Relaxed structures from a DFT study of the aqueous cleavage of the Ge-O bond of Ge(OH)3-OSiH3 (a cluster model of SiGe's oxide) by acid hydrolysis with H3O⁺; 6 further explicit waters

They can include metastable forms and fragments. Learned potentials proposed many of the starting structures.

The reactants' complex (1 Ge, 21 H, 11 O and 1 Si atoms, charge +1, singlet), relaxed in B3LYP-D4 in a continuum of water:
34
pbc="F F F"
O 1.754 0.695 -0.33
Ge 1.105 -0.682 -1.249
O -0.662 -0.829 -1.142
O 1.817 -2.22 -0.769
O 1.589 -0.388 -2.918
Si 0.846 -0.098 -4.367
O 1.642 0.032 2.327
O -2.466 0.486 1.74
O -1.579 -2.047 1.117
O -2.054 1.462 -0.835
O -0.357 1.692 2.4
O 0.132 2.822 0.104
O 0.989 -2.531 1.838
H 1.826 0.481 0.635
H -1.152 0.038 -1.106
H 1.59 -2.436 0.171
H 0.081 -1.29 -4.807
H 1.915 0.204 -5.345
H -0.078 1.058 -4.254
H 2.369 0.141 2.959
H 1.444 -0.941 2.277
H 0.403 1.019 2.457
H -2.543 0.83 0.82
H -2.238 -0.468 1.62
H -2.217 -2.757 0.953
H -1.297 -1.718 0.226
H -1.368 2.138 -0.631
H -2.596 1.823 -1.553
H -0.162 2.245 1.571
H -1.239 1.162 2.179
H 0.813 2.166 -0.194
H 0.518 3.705 -0.004
H 1.169 -3.291 2.412
H 0.009 -2.502 1.697

The products' complex (1 Ge, 21 H, 11 O and 1 Si atoms, charge +1, singlet), relaxed in B3LYP-D4 in a continuum of water:
34
pbc="F F F"
O -1.686 -0.324 3.433
Ge -0.74 -0.65 1.967
O -0.386 0.853 1.07
O 0.785 -1.407 2.422
O 2.057 1.167 0.117
Si 3.099 2.146 0.972
O -3.978 -0.667 -0.006
O 2.223 -1.595 0.092
O 1.592 1.168 -2.579
O -1.684 -1.792 0.99
O -0.092 -2.268 -1.238
O -2.179 1.139 -0.947
O -0.59 -0.175 -2.554
H -1.317 0.398 3.969
H -1.056 1.045 0.363
H 1.122 1.065 0.469
H 3.251 1.649 2.361
H 4.394 2.087 0.26
H 2.594 3.541 1.005
H -4.642 -0.383 0.645
H 1.368 -1.547 1.634
H -4.466 -1.202 -0.653
H 3.099 -2.002 0.016
H 2.355 -0.624 -0.007
H 1.854 1.194 -1.626
H 2.309 0.7 -3.035
H -0.718 -2.218 -0.477
H -2.541 -1.416 0.667
H -0.385 -1.058 -2.024
H 0.793 -2.108 -0.828
H -2.548 1.991 -1.229
H -2.942 0.573 -0.666
H -1.234 0.361 -1.986
H 0.289 0.359 -2.599

An intermediate (1 Ge, 21 H, 11 O and 1 Si atoms, charge +1, singlet), relaxed in B3LYP-D4 in a continuum of water:
34
pbc="F F F"
O 1.209 1.34 -0.02
Ge 0.831 0.111 -1.274
O 1.57 0.259 -2.89
O -0.566 -0.997 -1.086
O 2.041 -1.093 -0.625
Si 3.36 -1.807 -1.306
O -1.017 -1.75 1.323
O -2.465 1.833 -0.047
O 0.969 0.939 2.655
O -1.68 0.58 2.279
O 1.423 -1.721 1.997
O -3.073 -0.255 -1.76
O -0.594 1.64 -1.936
H 0.796 2.198 -0.206
H 1.187 0.967 -3.431
H -1.448 -0.676 -1.42
H 3.937 -2.71 -0.28
H 2.99 -2.606 -2.501
H 4.383 -0.805 -1.698
H -0.881 -1.505 0.336
H -0.037 -1.824 1.677
H -1.384 -0.903 1.746
H -2.199 1.458 0.829
H -2.915 2.671 0.138
H 1.434 1.606 3.181
H 1.146 1.157 1.705
H -0.766 0.835 2.571
H -2.252 0.656 3.059
H 1.753 -1.536 1.084
H 1.435 -0.837 2.43
H -3.12 0.49 -1.121
H -3.694 -0.92 -1.426
H -1.294 1.797 -1.236
H -1.079 1.408 -2.745

An intermediate (1 Ge, 21 H, 11 O and 1 Si atoms, charge +1, singlet), relaxed in B3LYP-D4 in a continuum of water:
34
pbc="F F F"
O -2.638 -1.928 -0.925
Ge -1.036 -1.173 -0.658
O -0.746 0.421 -1.452
O -0.02 -2.122 -1.875
O -2.056 -0.098 0.788
Si -3.565 -0.424 1.454
O 1.541 1.799 -1.524
O -0.053 -1.763 0.737
O 1.561 -0.005 1.949
O 3.011 0.173 -0.185
O -0.642 1.674 1.858
O 2.64 -1.975 -1.493
O 0.051 3.578 0.038
H -2.569 -2.673 -1.544
H -1.331 1.107 -1.092
H -0.261 -1.924 -2.793
H -3.705 0.511 2.595
H -4.628 -0.17 0.459
H -3.615 -1.821 1.933
H 0.723 1.239 -1.617
H 0.581 -2.432 0.428
H 2.497 0.864 -0.74
H -1.475 0.661 1.234
H 0.677 3.09 -0.543
H 0.946 -0.715 1.619
H 1.96 -0.339 2.767
H 2.517 0.107 0.705
H 2.883 -0.732 -0.678
H -0.413 2.393 1.212
H 0.206 1.203 2.025
H 1.659 -2.063 -1.658
H 2.901 -2.783 -1.024
H 0.568 4.302 0.421
H 1.831 2.018 -2.423

An intermediate (1 Ge, 21 H, 11 O and 1 Si atoms, charge +1, singlet), relaxed in B3LYP-D4 in a continuum of water:
34
pbc="F F F"
O -0.917 -0.404 1.958
Ge -0.074 0.11 0.492
O 0.396 -1.093 -0.755
O 0.526 1.79 0.314
O 1.601 -0.288 1.517
Si 1.733 -0.746 3.139
O -3.667 -0.64 2.144
O -3.51 -1.311 -0.508
O 3.701 0.044 0.206
O -1.698 0.535 -0.502
O 1.058 0.158 -3.12
O 2.657 1.8 -1.514
O -1.245 1.571 -2.826
H -1.903 -0.404 1.935
H 1.153 -1.628 -0.465
H -0.158 2.379 -0.045
H 1.127 0.286 4.002
H 3.191 -0.831 3.382
H 1.103 -2.064 3.346
H -3.895 -1.25 2.864
H 2.5 -0.167 0.967
H -4.195 0.158 2.309
H -3.705 -1.229 0.455
H -3.148 -2.203 -0.624
H 3.416 0.676 -0.516
H 3.973 -0.772 -0.244
H -1.558 0.932 -1.432
H -2.385 -0.214 -0.57
H 1.278 -0.43 -3.858
H 0.846 -0.424 -2.352
H 2.234 1.267 -2.223
H 1.919 1.949 -0.882
H -1.921 1.357 -3.487
H -0.431 1.084 -3.109
